DFT results

[r²SCAN] amorphous InGaZnO4 of low density (5.53 g/cm³), In atom (with a share of the trapped electrons; neighbours O at 2.17, 2.23, 2.29 and 2.30 Å; nearest metal Zn at 3.01 Å; 4.04 Å from the defect) at interstitial H (charge -1; as a hydroxyl; nearest metals Ga at 2.3 Å, Zn at 2.4 Å, Zn at 2.7 Å, Ga at 2.8 Å and In at 2.9 Å) (remark: such values missed their lab check, which had only other elements; a learned potential made the glass; metals trap two of the electrons, and in HSE06 such forms are almost never as stable as charge +1; the sign means little, as η is near 1): ¹¹⁵In quadrupolar coupling constant C_Q = -253 MHz, EFG asymmetry parameter η = 0.99
[HSE06 on r2SCAN geometries] non-crystalline In-Ga oxide of metal composition In:Ga = 1:1, In atom (bonded to 6 O at 2.10 to 2.55 Å), sample 1, generated by quenching, no defect introduced (remark: such values missed their lab check, which had only other elements; a learned potential made the glass): ¹¹⁵In quadrupolar coupling constant C_Q = 251 MHz
[HSE06 on r2SCAN geometries] amorphous In-Ga-Zn oxide (In:Ga:Zn = 3:1:1), In atom (bonded to 5 O at 2.06 to 2.20 Å), defect-free, quenched sample 3 (remark: such values missed their lab check, which had only other elements; a learned potential made the glass): ¹¹⁵In quadrupolar coupling constant C_Q = -209 MHz
[HSE06 on r2SCAN geometries] amorphous mixed oxide of indium, gallium and zinc in the atomic proportions 2:1:1, In atom (with a share of the trapped electrons; neighbours O at 2.11, 2.13 and 2.31 Å; nearest metal In at 2.95 Å; 3.27 Å from the defect) at interstitial H (charge -1; as a hydroxyl; nearest metals In at 2.4 Å, In at 2.6 Å, Zn at 2.6 Å, In at 2.6 Å and In at 3.3 Å) (remark: such values missed their lab check, which had only other elements; a learned potential made the glass; it may ionize in a larger cell; metals trap two of the electrons, and in HSE06 such forms are almost never as stable as charge +1): ¹¹⁵In quadrupolar coupling constant C_Q = 312 MHz, EFG asymmetry parameter η = 0.58
[r²SCAN] amorphous mixed oxide of indium, gallium and zinc in the atomic proportions 3:1:2, In atom (bonded to 6 O at 2.14 to 2.32 Å), sample 6, generated by quenching, no defect introduced (remark: such values missed their lab check, which had only other elements; a learned potential made the glass): ¹¹⁵In quadrupolar coupling constant C_Q = -129 MHz, EFG asymmetry parameter η = 0.28
[HSE06 on r2SCAN geometries] amorphous In-Zn oxide (In:Zn = 1:5), In atom (bonded to 5 O at 2.10 to 2.35 Å), defect-free, quenched sample 1 (remark: such values missed their lab check, which had only other elements; a learned potential made the glass; the sign means little, as η is near 1): ¹¹⁵In quadrupolar coupling constant C_Q = 109 MHz
[HSE06 on r2SCAN geometries] amorphous mixed oxide of indium, gallium and zinc in the atomic proportions 4:2:3, In atom (bonded to 5 O at 2.03 to 2.31 Å), sample 4, generated by quenching, no defect introduced (remark: such values missed their lab check, which had only other elements; a learned potential made the glass): ¹¹⁵In quadrupolar coupling constant C_Q = 250 MHz
[HSE06 on r2SCAN geometries] amorphous In-Zn oxide (In:Zn = 5:1), In atom (bonded to 5 O; 3.91 Å from the defect) at interstitial H (charge -1; as H on metal; nearest metals In at 1.9 Å, In at 2.0 Å, In at 2.2 Å, In at 3.2 Å and Zn at 3.3 Å) (remark: such values missed their lab check, which had only other elements; a learned potential made the glass; usually not the lowest form at this charge): ¹¹⁵In quadrupolar coupling constant C_Q = 282 MHz
[LAK on r2SCAN geometries] In2O3 with an amorphous structure, In atom (bonded to 4 O and 1 H; to 4 O without the defect; 2.20 Å from the defect) at an O vacancy holding one H (charge +1; as H on metal; the missing O was bonded to 3 In; nearest metals In at 2.2 Å, In at 2.2 Å, In at 2.3 Å, In at 3.8 Å and In at 3.8 Å) (remark: such values missed their lab check, which had only other elements; a learned potential made the glass): ¹¹⁵In quadrupolar coupling constant C_Q = -240 MHz
[LAK on r2SCAN geometries] non-crystalline In-Ga oxide of metal composition In:Ga = 1:2, In atom (bonded to 6 O at 2.12 to 2.29 Å), sample 2, generated by quenching, no defect introduced (remark: such values missed their lab check, which had only other elements; a learned potential made the glass): ¹¹⁵In quadrupolar coupling constant C_Q = 195 MHz
[r²SCAN] non-crystalline In-Zn oxide of metal composition In:Zn = 1:1, In atom (bonded to 6 O at 2.10 to 2.28 Å), sample 1, generated by quenching, no defect introduced (remark: such values missed their lab check, which had only other elements; a learned potential made the glass; the sign means little, as η is near 1): ¹¹⁵In quadrupolar coupling constant C_Q = 178 MHz, EFG asymmetry parameter η = 0.93
[LAK on r2SCAN geometries] amorphous In-Ga-Zn oxide (In:Ga:Zn = 2:1:2), In atom (bonded to 5 O; to 6 O without the defect; 2.37 Å from the defect) at an O vacancy (charge +2; the missing O was bonded to 2 In, 1 Ga and 1 Zn; nearest metals Zn at 1.9 Å, Ga at 2.0 Å, In at 2.4 Å, In at 2.6 Å and Ga at 3.3 Å) (remark: such values missed their lab check, which had only other elements; a learned potential made the glass): ¹¹⁵In quadrupolar coupling constant C_Q = 305 MHz
[HSE06 on r2SCAN geometries] amorphous In-Ga-Zn oxide (In:Ga:Zn = 2:1:3), In atom (bonded to 5 O; 3.08 Å from the defect) (the lower in coupling of 2 such) at an O vacancy holding one H (charge -1; as H on metal; the missing O was bonded to 1 In, 2 Ga and 1 Zn; nearest metals Ga at 1.3 Å, In at 1.7 Å, Zn at 2.7 Å, Ga at 3.1 Å and Zn at 3.3 Å) (remark: such values missed their lab check, which had only other elements; a learned potential made the glass; metals trap two of the electrons, and in HSE06 such forms are almost never as stable as charge +1): ¹¹⁵In quadrupolar coupling constant C_Q = -276 MHz
[r²SCAN] amorphous mixed oxide of indium, gallium and zinc in the atomic proportions 5:1:3, In atom (bonded to 6 O; 3.17 Å from the defect) at an O vacancy holding two H (charge +2; as one H on metal and a hydroxyl; the missing O was bonded to 2 In and 1 Zn; nearest metals In at 2.0 Å, In at 2.1 Å, Zn at 2.3 Å, In at 3.2 Å and Zn at 3.3 Å) (remark: such values missed their lab check, which had only other elements; a learned potential made the glass): ¹¹⁵In quadrupolar coupling constant C_Q = 102 MHz, EFG asymmetry parameter η = 0.85